Computed values

Task: estimate the ωB97M-V/C-PCM//B3LYP-D4 result for the aqueous-phase reaction of HF with Si(SiH3)F2-SiH3 (Si cluster model) that breaks the Si-Si bond (1 further explicit water, etchant at 1 mol/L, direct path with no adduct) (remark: this method missed its lab check).
Answer: Gibbs energy barrier at 25 °C (largest rise from the reactants or any minimum reached first) 137.0 kJ/mol and log10 of the Eyring rate per bond in s⁻¹ (25 °C, 1 mol/L of etchant) -11.2

Task: estimate the ωB97M-V/C-PCM//B3LYP-D4 result for Ga-Sb bond breaking by HBr(aq) in GaSb modeled as a GaCl2(H2O)-SbH2 cluster (3 additional explicit water molecules, 1 M preassociated etchant, incoming ligand binds to the metal first) (remark: this method missed its lab check; the metal has fewer neighbors than in many solids, so may react far more easily than its film; the metal may hold too few waters; ωB97M-V's barriers on metals are below measured ones).
Answer: Gibbs energy barrier at 25 °C (largest rise from the reactants or any minimum reached first) 78.0 kJ/mol and log10 of the Eyring rate per bond in s⁻¹ (25 °C, 1 mol/L of preassociated etchant) -0.9

Task: estimate the ωB97M-V/SMD//B3LYP-D4 result for the aqueous cleavage of the Si-O bond of Si(OSiH3)2(OH)-OSiH3 (a cluster model of SiO2) by H2PO4⁻ (3 further explicit waters, etchant at 1 mol/L, associative path) (remark: this method missed its lab check).
Answer: Gibbs energy barrier at 25 °C (largest rise from the reactants or any minimum reached first) 58.1 kJ/mol, log10 of the Eyring rate per bond in s⁻¹ (25 °C, 1 mol/L of etchant) 2.6 and log10 of the second-order Eyring rate constant per bond in L mol⁻¹ s⁻¹ (25 °C, dilute limit) 2.6

Task: estimate the r²SCAN-D4/SMD//B3LYP-D4 result for the aqueous cleavage of the Ge-O bond of Ge(OH)3-OSiH3 (a cluster model of SiGe's oxide) by HF (3 further explicit waters, etchant at 1 mol/L, associative path) (remark: this method missed its lab check).
Answer: Gibbs energy barrier at 25 °C (largest rise from the reactants or any minimum reached first) 25.5 kJ/mol and log10 of the Eyring rate per bond in s⁻¹ (25 °C, 1 mol/L of etchant) 8.3

Q: What does PBE0-D3(BJ)/SMD//B3LYP-D4 give for H3O⁺-assisted Si–N scission of Si(OSiH3)(NH2)2-NHSiH3 (SiON cluster model) by HF in water (3 additional explicit water molecules, 1 M preassociated etchant, alternative associative pathway, not the lowest path found) (remark: this method missed its lab check; ωB97M-V's Si-N barriers are far below those from measured etch rates)?
A: The Gibbs energy barrier at 25 °C (largest rise from the reactants or any minimum reached first) is 25.9 kJ/mol.

Task: estimate the r²SCAN-D4/SMD//B3LYP-D4 result for the aqueous cleavage of the Ge-Cl bond of Ge(OH)3-Cl by H2O2 (keeping its O-O bond) (associative pathway, 3 additional explicit waters, etchant concentration 1 mol/L) (remark: this method missed its lab check).
Answer: Gibbs energy barrier at 25 °C (largest rise from the reactants or any minimum reached first) 34.1 kJ/mol and log10 of the Eyring rate per bond in s⁻¹ (25 °C, 1 mol/L of etchant) 6.8

Q: What does DLPNO-CCSD(T)/CBS//B3LYP-D4 plus ωB97M-V/SMD solvation give for the aqueous cleavage of the Si-O bond of Si(NH2)(OH)2-OSiH3 (a cluster model of silicon oxynitride) by acid hydrolysis with H3O⁺ (3 further explicit waters, etchant at 1 mol/L, associative path) (remark: this method missed its lab check; probably overstates the barrier, as another protonated group would leave first)?
A: The Gibbs energy barrier at 25 °C (largest rise from the reactants or any minimum reached first) is 34.6 kJ/mol and the log10 of the Eyring rate per bond in s⁻¹ (25 °C, 1 mol/L of etchant) is 6.7.

Task: estimate the ωB97M-V/SMD//B3LYP-D4 result for Ge–H bond cleavage in the germanium cluster model GeH(GeH3)2-H by HF2⁻ in aqueous solution (adduct-free direct pathway, 1 M etchant, 4 added explicit waters) (remark: this method missed its lab check; ωB97M-V's barriers for Ge and SiGe are far above those from measured etch rates).
Answer: Gibbs energy barrier at 25 °C (largest rise from the reactants or any minimum reached first) 133.0 kJ/mol, log10 of the Eyring rate per bond in s⁻¹ (25 °C, 1 mol/L of etchant) -10.5 and log10 of the second-order Eyring rate constant per bond in L mol⁻¹ s⁻¹ (25 °C, dilute limit) -10.5

Q: What does r²SCAN-D4/SMD//B3LYP-D4 give for the wet-etch step in which aqueous F⁻ breaks the Si-N bond of the SiBN cluster model Si(NH2)3-NHBH2 (associative pathway, 3 additional explicit waters, etchant concentration 1 mol/L) (remark: this method missed its lab check; ωB97M-V's Si-N barriers are far below those from measured etch rates)?
A: The Gibbs energy barrier at 25 °C (largest rise from the reactants or any minimum reached first) is 98.9 kJ/mol and the log10 of the Eyring rate per bond in s⁻¹ (25 °C, 1 mol/L of etchant) is -4.5.

Q: What does ωB97M-V/SMD//B3LYP-D4 give for the splitting by F⁻, with water as the solvent, of the Zr–N bond in the Zr(OH)3-NHZr(OH)3 cluster used to model the oxidised surface of a nitride of zirconium (3 additional explicit water molecules, 1 M etchant, pathway in which the metal first binds the incoming group) (remark: this method missed its lab check; the metal has fewer neighbors than in many solids, so may react far more easily than its film; the metal may hold too few waters; ωB97M-V's barriers on metals are below measured ones; forms with a further bridge, which can be much lower, were left out)?
A: The Gibbs energy barrier at 25 °C (largest rise from the reactants or any minimum reached first) is 58.2 kJ/mol and the log10 of the Eyring rate per bond in s⁻¹ (25 °C, 1 mol/L of etchant) is 2.6.

Task: estimate the DLPNO-CCSD(T)/CBS//B3LYP-D4 plus ωB97M-V/SMD solvation result for the aqueous cleavage of the Si-O bond of SiH2(SiH3)-OH (a cluster model of silicon) by HF with H3O⁺ (+3 explicit H2O, [preassociated etchant] = 1 M, direct path, no adduct, not the lowest found) (remark: this method missed its lab check).
Answer: Gibbs energy barrier at 25 °C (largest rise from the reactants or any minimum reached first) 54.6 kJ/mol

Task: estimate the ωB97M-V/C-PCM//B3LYP-D4 result for hydrolytic cleavage of the Ge–O bond in a Ge(OH)3-OSi(OH)3 cluster representing the oxide of SiGe in water (associative reaction in pure water with 3 more waters included explicitly) (remark: this method missed its lab check).
Answer: Gibbs energy barrier at 25 °C (largest rise from the reactants or any minimum reached first) 56.6 kJ/mol and log10 of the Eyring rate per bond in s⁻¹ (25 °C, in pure water) 2.9

Q: What does PBE0-D3(BJ)/SMD//B3LYP-D4 give for the acid hydrolysis of the P-O bond in PH(O)(OCH2CH3)-OCH2CH3 by aqueous H3O⁺ (associative pathway, 3 additional explicit waters, etchant concentration 1 mol/L) (remark: this method missed its lab check; a lower path may exist; probably too high, as the hydronium must stay beside the bond)?
A: The Gibbs energy barrier at 25 °C (largest rise from the reactants or any minimum reached first) is 124.1 kJ/mol and the log10 of the Eyring rate per bond in s⁻¹ (25 °C, 1 mol/L of etchant) is -9.0.

Q: What does LC-ωPBE-D3(BJ)/SMD//B3LYP-D4 give for Si-N bond breaking by acid hydrolysis (H3O⁺ in water, Si3N4 cluster model Si(OH)3-N(SiH3)2) (associative pathway, 3 additional explicit waters, etchant concentration 1 mol/L) (remark: this method missed its lab check; ωB97M-V's Si-N barriers are far below those from measured etch rates)?
A: The Gibbs energy barrier at 25 °C (largest rise from the reactants or any minimum reached first) is 74.6 kJ/mol and the log10 of the Eyring rate per bond in s⁻¹ (25 °C, 1 mol/L of etchant) is -0.3.

Task: estimate the ωB97M-V/C-PCM//B3LYP-D4 result for the aqueous oxidation of the Si-Ge bond of Si(GeH3)3-GeH3 (a cluster model of SiGe) by peracetic acid (3 further explicit waters, etchant at 1 mol/L, one-step oxidation) (remark: this method missed its lab check; ωB97M-V's barriers for Ge and SiGe are far above those from measured etch rates).
Answer: Gibbs energy barrier at 25 °C (largest rise from the reactants or any minimum reached first) 138.7 kJ/mol and log10 of the Eyring rate per bond in s⁻¹ (25 °C, 1 mol/L of etchant) -11.5

Q: What does LC-ωPBE-D3(BJ)/SMD//B3LYP-D4 give for the aqueous cleavage of the Si-N bond of SiF2-NH in the ring SiF2NH(SiH2NH)2 (a cluster model of silicon nitride) by F⁻ (3 further explicit waters, etchant at 1 mol/L, associative path) (remark: this method missed its lab check; ωB97M-V's Si-N barriers are far below those from measured etch rates)?
A: The Gibbs energy barrier at 25 °C (largest rise from the reactants or any minimum reached first) is 76.5 kJ/mol and the log10 of the Eyring rate per bond in s⁻¹ (25 °C, 1 mol/L of etchant) is -0.6.

Task: estimate the ωB97M-V/SMD//B3LYP-D4 result for the aqueous cleavage of the Si-O bond of SiF3-OSi(OH)3 (a cluster model of SiO2) by H2SO4 (3 further explicit waters, etchant at 1 mol/L, its parts already together, associative path) (remark: this method missed its lab check).
Answer: Gibbs energy barrier at 25 °C (largest rise from the reactants or any minimum reached first) 58.3 kJ/mol and log10 of the Eyring rate per bond in s⁻¹ (25 °C, 1 mol/L of preassociated etchant) 2.6

Q: What does PBE0-D3(BJ)/SMD//B3LYP-D4 give for the aqueous cleavage of the Si-O bond of Si(CH2SiH3)(OH)2-OSiH3 (a cluster model of a low-k film or a silane's monolayer) by H3PO4 (3 additional explicit waters, etchant concentration 1 mol/L, associative mechanism, alternative to the lowest-energy path located) (remark: this method missed its lab check)?
A: The Gibbs energy barrier at 25 °C (largest rise from the reactants or any minimum reached first) is 78.2 kJ/mol.

Task: estimate the PBE0-D3(BJ)/SMD//B3LYP-D4 result for the aqueous cleavage of the Ge-H bond of GeH(GeH3)2-H (a cluster model of germanium) by HF2⁻ with NH4⁺ (direct reaction with 1 M pre-associated etchant without forming an adduct, 3 extra explicit solvent waters) (remark: this method missed its lab check; ωB97M-V's barriers for Ge and SiGe are far above those from measured etch rates).
Answer: Gibbs energy barrier at 25 °C (largest rise from the reactants or any minimum reached first) 130.8 kJ/mol and log10 of the Eyring rate per bond in s⁻¹ (25 °C, 1 mol/L of preassociated etchant) -10.1

Task: estimate the ωB97M-V/SMD//B3LYP-D4 result for the aqueous cleavage of the Si-N bond of Si(OSi(OH)3)(OH)2-NHSiH3 (a cluster model of nitride with silica on it) by HF2⁻ (associative pathway, 3 additional explicit waters, etchant concentration 1 mol/L) (remark: this method missed its lab check; ωB97M-V's Si-N barriers are far below those from measured etch rates).
Answer: Gibbs energy barrier at 25 °C (largest rise from the reactants or any minimum reached first) 39.5 kJ/mol, log10 of the Eyring rate per bond in s⁻¹ (25 °C, 1 mol/L of etchant) 5.9 and log10 of the second-order Eyring rate constant per bond in L mol⁻¹ s⁻¹ (25 °C, dilute limit) 5.9

Task: estimate the PBE0-D3(BJ)/SMD//B3LYP-D4 result for H3PO4-mediated Si–N bond breaking with H3O⁺ participation in the Si(OH)3-NH2 cluster model of SiN_x in aqueous media (1 M pre-complexed etchant, +3 explicit H2O, associative route) (remark: this method missed its lab check; ωB97M-V's Si-N barriers are far below those from measured etch rates).
Answer: Gibbs energy barrier at 25 °C (largest rise from the reactants or any minimum reached first) 24.1 kJ/mol and log10 of the Eyring rate per bond in s⁻¹ (25 °C, 1 mol/L of preassociated etchant) 8.6

Q: What does r²SCAN-D4/SMD//B3LYP-D4 give for acid hydrolysis of the Al–O bond in the Al2O3 cluster model Al(OH)F(H2O)-OAl(OH)2(H2O) by aqueous H3O⁺ (hydrolytic pathway, 1 M etchant, 3 added explicit waters) (remark: this method missed its lab check; the metal has fewer neighbors than in many solids, so may react far more easily than its film; the metal may hold too few waters; ωB97M-V's barriers on metals are below measured ones; forms with a further bridge, which can be much lower, were left out)?
A: The Gibbs energy barrier at 25 °C (largest rise from the reactants or any minimum reached first) is 54.6 kJ/mol and the log10 of the Eyring rate per bond in s⁻¹ (25 °C, 1 mol/L of etchant) is 3.2.

Task: estimate the LC-ωPBE-D3(BJ)/SMD//B3LYP-D4 result for the aqueous cleavage of the Si-O bond of SiF2-O in the ring SiF2O(SiH2O) (a cluster model of strained SiO2) by HF (3 further explicit waters, etchant at 1 mol/L, a second alternative to the lowest path found, associative path) (remark: this method missed its lab check; rough, as a constrained structure stands in for a saddle).
Answer: Gibbs energy barrier at 25 °C (largest rise from the reactants or any minimum reached first) 41.5 kJ/mol

Q: What does ωB97M-V/C-PCM//B3LYP-D4 give for the aqueous-phase reaction in which HO2⁻ oxidizes the Ge-Ge bond of the germanium model cluster GeH2F-GeH3 (3 extra explicit H2O, [etchant] = 1 M, multistep oxidation pathway) (remark: this method missed its lab check; probably too high, as this functional overestimates saddles with a long O-O bond; ωB97M-V's barriers for Ge and SiGe are far above those from measured etch rates)?
A: The Gibbs energy barrier at 25 °C (largest rise from the reactants or any minimum reached first) is 87.3 kJ/mol and the log10 of the Eyring rate per bond in s⁻¹ (25 °C, 1 mol/L of etchant) is -2.5.